Calculated properties

| crystal | symmetry | system | method | remark | result |
|---|---|---|---|---|---|
| 4H-SiC | #186 | Cl_C–Ga_Si, most stable geometry for each charge state | DFT (r2SCAN) | its two charges lie on unlike sites or axes; not checked against measurements | (2+/1+) CTL above the VBM 1.67 eV; ∂(ε(+2/+1) − E_VBM)/∂P 7 meV/GPa; ∂(E_CBM − ε(+2/+1))/∂P -5 meV/GPa |
| monoclinic HfO₂ | #14 | La_Hf–Hᵢ, most stable geometry for each charge state | DFT (r2SCAN) | not checked against measurements | (0/2-) CTL above the VBM 3.36 eV; ∂(ε(0/-2) − E_VBM)/∂P 10 meV/GPa; ∂(E_CBM − ε(0/-2))/∂P -4 meV/GPa |
| ZrHfO₄ | #7 | Sb_Hf, spin-polarized, total moment 1 μB at charge state -4 and 0 μB at charge state -5 | DD-r2SCAN | one charge is never the lowest (negative U); the same atoms are lower as another defect; an unsure charge correction | (4-/5-) CTL above the VBM 5.24 eV; (4-/5-) CTL below the CBM 1.09 eV |